Ca2 Lu1 O6 Sb1 (R-3, rhombohedral) by DFT-PBEsol => directional harmonic mean hole mass ⟨1/m_h*⟩⁻¹ 1.611 m₀, polycrystalline shear modulus in the Voigt-Reuss-Hill approximation 77.82 GPa, Young's modulus (Voigt–Reuss–Hill average) 197.4 GPa, elastic stiffness coefficient c11 276.8 GPa, elastic stiffness coefficient c12 111.6 GPa
ordered InSiTe2.5S0.5, atomically thin sheet by DFT-r2SCAN (remark: doubtful) => directional harmonic mean hole mass ⟨1/m_h*⟩⁻¹ 0.252 m₀
Cl6 I1 Rb1 (R-3m, rhombohedral) by DFT (LDA) => directional harmonic mean hole mass ⟨1/m_h*⟩⁻¹ 0.319 m₀
Y3GaCu4O8 (C2/m) by DFT-r2SCAN (remark: doubtful) => directional harmonic mean hole mass ⟨1/m_h*⟩⁻¹ 3.658 m₀
F1 Ga1 S1 (P3m1, trigonal) by rVV10 => directional harmonic mean hole mass ⟨1/m_h*⟩⁻¹ 1.751 m₀
BiSbSSe2 (P2/m) by HSE06+D3(BJ) (remark: doubtful: the gap is so narrow that the bands may be inverted) => directional harmonic mean hole mass ⟨1/m_h*⟩⁻¹ 0.111 m₀
Cu1 In1 Mg1 Te3 (Cm, monoclinic) by MS0 (remark: doubtful) => directional harmonic mean hole mass ⟨1/m_h*⟩⁻¹ 0.269 m₀
SnGe2Te6 (C2/c) by MS1 => directional harmonic mean hole mass ⟨1/m_h*⟩⁻¹ 0.439 m₀
Br2 Cs2 I2 Pt1 (Pmm2, orthorhombic) by DFT-r2SCAN (remark: doubtful) => directional harmonic mean hole mass ⟨1/m_h*⟩⁻¹ 3.398 m₀
ordered Hf1.75Ti1.25N4 (Pm, monoclinic) by v2-sregTM => directional harmonic mean hole mass ⟨1/m_h*⟩⁻¹ 0.757 m₀
potassium tin tribromide (KSnBr3) (Cmcm, orthorhombic) by DFT-r2SCAN => directional harmonic mean hole mass ⟨1/m_h*⟩⁻¹ 0.554 m₀
BiSBr (P21/m), sheet, 1 layer by r2SCAN+D3(BJ) => directional harmonic mean hole mass ⟨1/m_h*⟩⁻¹ 1.016 m₀
Hf1 Pt1 S3 Se1 (Pm, monoclinic) by DFT (LDA) (remark: doubtful) => directional harmonic mean hole mass ⟨1/m_h*⟩⁻¹ 1.102 m₀
Mg2Zn4Se5Te (Cm) by DFT-PBEsol => directional harmonic mean hole mass ⟨1/m_h*⟩⁻¹ 0.316 m₀
BiSeI (P21/m), sheet, 1 layer by r2SCAN+D3(BJ) => directional harmonic mean hole mass ⟨1/m_h*⟩⁻¹ 0.901 m₀
Ba1 Ga1 In1 O4 (Imma, orthorhombic) by MS-B86bl (remark: doubtful) => directional harmonic mean hole mass ⟨1/m_h*⟩⁻¹ 2.439 m₀
cadmium dibromide (CdBr2) (R-3m, rhombohedral), atomically thin sheet, 1 ML by MVS (remark: doubtful) => directional harmonic mean hole mass ⟨1/m_h*⟩⁻¹ 1.081 m₀
Br4 Cl2 Cs1 In1 Pb1 (C2, monoclinic) by DFT-PBEsol => directional harmonic mean hole mass ⟨1/m_h*⟩⁻¹ 4.532 m₀, ΔE_mix vs. P312 CsPbInCl6 and P312 CsPbInBr6 -0.625 meV atom⁻¹
Li2 Na2 O1 S3 Zr1 (Cm, monoclinic) by DFT-PBEsol => directional harmonic mean hole mass ⟨1/m_h*⟩⁻¹ 0.760 m₀
Cl6 K1 Rb1 Zr1 (I-4, tetragonal) by SCAN+rVV10 (remark: doubtful) => directional harmonic mean hole mass ⟨1/m_h*⟩⁻¹ 2.035 m₀
Ag2 Sr1 Te2 (P-3m1, trigonal) by DFT (LDA) => directional harmonic mean hole mass ⟨1/m_h*⟩⁻¹ 0.172 m₀
ordered ScGa0.5Al0.5O3 (R-3, rhombohedral) by MS0 => directional harmonic mean hole mass ⟨1/m_h*⟩⁻¹ 1.206 m₀
InBiS (C2/m), sheet, 1 layer by rVV10 => directional harmonic mean hole mass ⟨1/m_h*⟩⁻¹ 0.151 m₀
CsInVCl6 (P312) by r2SCAN+rVV10 (remark: not the ground state; doubtful) => directional harmonic mean hole mass ⟨1/m_h*⟩⁻¹ 6.982 m₀
KNa2Au3As2 (R-3m) by DFT-HSE06 => directional harmonic mean hole mass ⟨1/m_h*⟩⁻¹ 0.232 m₀
Bi2SSeI2 (Pm), sheet, 1 layer by DFT (LDA) => directional harmonic mean hole mass ⟨1/m_h*⟩⁻¹ 0.854 m₀
ordered Ba0.5Sr0.5Ca2P2 (C2/m, monoclinic) by LMBJ (remark: doubtful) => directional harmonic mean hole mass ⟨1/m_h*⟩⁻¹ 1.273 m₀
Ag1 Ca1 F1 Te1 (P4/nmm, tetragonal) by DFT-PBEsol (remark: doubtful) => directional harmonic mean hole mass ⟨1/m_h*⟩⁻¹ 0.414 m₀
cobaltic chloride (CoCl3) (R-3, rhombohedral), atomically thin sheet, 1 ML by DFT (LDA) => directional harmonic mean hole mass ⟨1/m_h*⟩⁻¹ 2.985 m₀
lithium hexafluorotitanate (Li2TiF6) (P-31m, trigonal) by DFT-HSE06 (remark: doubtful) => directional harmonic mean hole mass ⟨1/m_h*⟩⁻¹ 2.221 m₀
K1 S1 Sb1 Se1 (Cm, monoclinic) by DFT-r2SCAN (remark: doubtful) => directional harmonic mean hole mass ⟨1/m_h*⟩⁻¹ 1.378 m₀
palladium(II) selenite (PdSeO3) (C2/m, monoclinic) by rVV10 (remark: doubtful: differences from other cells or methods may come from unequal k-meshes, smearings or other settings) => directional harmonic mean hole mass ⟨1/m_h*⟩⁻¹ 2.740 m₀